{"compound": "gaseous Y(vinyl)3", "method": "PBE0-D3(BJ)", "Y-C bond distance, center to ligand [Å]": 2.304, "intrinsic atomic orbital charge on the central Y [e]": 1.18, "Bader charge of the central Y atom [e]": 2.01}
{"compound": "gaseous YMe2", "system": "name: dimethylyttrium", "method": "ωB97X-D3(BJ)", "central atom–ligand distance d(Y–C) [Å]": 2.327, "angle C-Y-C [deg]": 114}